a free-standing (-111) film of 6 cation layers cut from monoclinic (P21/c) HfO2, bare, doped with 2 Nd for Hf and 1 O vacancy per 44 Å² cell, dopants in the middle layers by r2SCAN+rVV10 (remark: not checked against measurements) -> solution energy (taking up hexagonal Nd2O3 and giving off monoclinic HfO2) 0.990 eV per Nd, unsigned change in vacuum-level step relative to the undoped film 0.44 eV